Calculated properties

Q: What does HSE06 on r²SCAN geometries give for an O atom (bonded to 1 In, 1 Ga and 1 Zn at 1.84 to 2.08 Å) (the higher in coupling of 2 such) in amorphous InGaZnO4 of low density (5.24 g/cm³) (defect-free, quenched sample 5) (remark: such values missed their lab check; a learned potential made the glass)?
A: The nuclear quadrupole coupling constant C_Q of ¹⁷O is 4.65 MHz.